DFT results

Within HSE06 + transition-state theory with r2SCAN prefactors, oxygen vacancy (V_O) in amorphous indium gallium zinc oxide with In:Ga:Zn = 2:3:1 (174-atom sample no. 5) (remark: a learned potential made the glass; not checked against measurements) is found to have a log10 of the defect's diffusivity in cm²/s (at 100 °C, Fermi level at the conduction band minimum, with trapping at charge 0) of -20.9, a log10 of the defect's diffusivity in cm²/s (at 200 °C, Fermi level at the conduction band minimum, with trapping at charge 0) of -16.9, a log10 of the defect's diffusivity in cm²/s (at 300 °C, Fermi level at the conduction band minimum, with trapping at charge 0) of -14.3 and a log10 of the defect's diffusivity in cm²/s (at 400 °C, Fermi level at the conduction band minimum, with trapping at charge 0) of -12.5.
Within ωB97X-D3(BJ), gaseous YCl3(NHMe2) (name: trichloro(dimethylamine)yttrium) is found to have a zero-point energy of 2.693 eV.
Interstitial C in C (Fd-3m) (charge -1, spin 1/2, about C2v symmetry, nucleus: C with 4 C at 1.56 to 1.58 Å, 2.56 Å from the atom with the most spin, mean of 2 alike) was studied in HSE, where its isotropic ¹³C hyperfine coupling a equals 9.63 MHz, its axial ¹³C hyperfine coupling b (A∥ = a + 2b) equals 0.92 MHz, its net spin on the atom (in its Voronoi cell) equals 0.008 electrons, its net s spin on the atom (in its PAW sphere) equals 0.001 electrons and its net p spin on the atom (in its PAW sphere) equals -0.001 electrons.
Aniline adsorbed on Si(110) at 1 ML H coverage (one H on every top-layer Si) (1.25 nm² cell, gas at 10 Pa) was studied in transition-state theory on optB88-vdW//r2SCAN+rVV10 (remark: not checked against measurements), where its log10 of the equilibrium fractional coverage by the intact molecule, ignoring reactions (250 °C) equals -7.3.
the reaction CN* → C* + N* on Si-terminated hexagonal MoSi2(10-11) was studied in r2SCAN+rVV10//rev-vdW-DF2 (remark: not checked against measurements; the surface itself rearranges), where its reaction energy (each species adsorbed separately) equals 0.04 eV.
Within LAK on r2SCAN geometries, a Zn atom (bonded to 4 O; 3.52 Å from the defect) at an O vacancy (charge 0; the missing O was bonded to 2 In, 1 Ga and 1 Zn; nearest metals Zn at 1.4 Å, In at 2.3 Å, In at 2.4 Å, Ga at 2.4 Å and Zn at 3.5 Å) in non-crystalline In–Ga–Zn oxide with [In]:[Ga]:[Zn] = 2:1:1 (remark: such values missed their lab check; a learned potential made the glass; it may ionize in a larger cell) is found to have a quadrupole coupling C_Q of ⁶⁷Zn of -21.7 MHz.
Within r2SCAN+rVV10, tricarbonyl(trimethylenemethane)ruthenium adsorbed on a full inhibitor layer of ethanol (bound by EtOH + OH* → C2H5O* + H2O; 4.7 per nm²) on amorphous Ta2O5 with 4.7 OH/nm² (1.27 nm² cell) (remark: not checked against measurements; one patch of a glass that a learned potential made; the slab has a lower form) is found to have a molecular adsorption energy (negative if bound) of -0.52 eV.
Within HSE, NH on Se's site in free-standing monolayer 2H-WSe2 (remark: such sites, shapes and spins missed their lab check) is found to have a net spin moment (charge 0) of 0.0 μB.
an isolated Ne⁰–Hf⁰ atom pair (lowest electronic state found, classical scattering by the repulsive part of the potential, by centre-of-mass energy) was studied in scalar-relativistic MP2 (remark: not checked against measurements; less sure, as one determinant describes the pair poorly), where its momentum-transfer cross section (at 100 eV) equals 3.24 Å², its momentum-transfer cross section (at 300 eV) equals 1.92 Å², its momentum-transfer cross section (at 1000 eV) equals 1.01 Å² and its momentum-transfer cross section (at 3000 eV) equals 0.503 Å².
Within PBEsol ΔSCF on r2SCAN+rVV10 geometries, a C atom (in C2H5Al; bonded to 3 H and C) of reacted AlEt3 (split into C2H5Al (on O) and 2 × C2H5 (on Al)) on bare α-Al2O3(0001) (coverage 0.73 per nm²) (remark: its lab check passed, but had no case like this; other products may be lower) is found to have a core-level C 1s binding energy (from the vacuum level of the adsorbate-free surface, calibrated to one measured line) of 288.95 eV.
An Al atom (bonded to 5 O at 1.74 to 2.08 Å; 5.2 Å into the amorphous Al2O3 from the interface) in a stack of Al2O3 on As-terminated GaAs(001) was studied in r2SCAN ΔSCF on HSE06 geometries (remark: atoms' shifts narrowly missed their lab check; one small model of the interface; the frozen core made Al's shifts 12% off in test molecules), where its core-level Al 2p binding-energy shift (relative to the mean line inside the amorphous Al2O3) equals 0.08 eV.
tetragonal (P42/nmc) HfO2:Mn with Mn at a cation-site fraction of 3.12% and compensating V_O at an O-site fraction of 1.56% (stress-free, one quasi-random Hf31MnO63 cell) was studied in r²SCAN (remark: the same calculation in r2SCAN+rVV10 missed its lab check; the tetragonal cell is distorted, and is tetragonal only on average; the cell is held, and may deform if free; linear only in small fields; functionals disagree widely), where its mean static permittivity (at fixed strain) equals 31.1, its lowest principal static permittivity (at fixed strain) equals 19.7, its middle principal static permittivity (at fixed strain) equals 34.6 and its highest principal static permittivity (at fixed strain) equals 39.0.
the decomposition step of surface-bound cyclic CH2CH2CH2CHCH to cyclic CH2CH2CHCHCH plus adsorbed H on Mo(321) was studied in optB88-vdW//rev-vdW-DF2 (remark: not checked against measurements), where its reaction energy (each species adsorbed separately) equals -0.55 eV.
the dissociation step CHCHC(ad) → CHC(ad) + CH(ad) on Co/Si-terminated CoSi(100) precovered with 16.2 × 10¹⁴ Si atoms/cm² (1.17 nm² cell) was studied in harmonic transition-state theory on r2SCAN+rVV10//rev-vdW-DF2 (remark: the same calculation in rev-vdW-DF2 missed its lab check on clean surfaces' barriers; the surface itself rearranges; the layer rearranges into a lower form than its reference; the layer is metastable; only an estimate, as no saddle converged; the slab's lower magnetic state isn't used), where its log10 of the forward rate constant in s⁻¹ (200 °C) equals -2.6, its log10 of the forward rate constant in s⁻¹ (300 °C) equals 0.2, its log10 of the forward rate constant in s⁻¹ (400 °C) equals 2.1 and its log10 of the backward rate constant in s⁻¹ (300 °C, per site at unit coverages) equals -7.7.
A Ce dopant on an Y site (Ce_Y) in bixbyite Y2O3 (on the 8a site with 6 O neighbours at a mean 2.28 Å) was studied in HSE (remark: not checked against measurements), where its highest stable charge equals 1 e.
Within r2SCAN+rVV10, a shorted capacitor of wurtzite AlN (0001) between Si-ended CoSi2(111) electrodes (8 cation planes thick, fluorite-type CoSi2 strained to fit the film, abrupt single-domain model) (remark: the same calculation in HSE06 missed its lab check; an electrode reconstructed) is found to have an electron barrier (interface that the polarization points away from) of 1.96 eV, an electron barrier (interface that the polarization points toward) of 2.44 eV, a hole barrier (interface that the polarization points away from) of 2.98 eV and a hole barrier (interface that the polarization points toward) of 2.50 eV.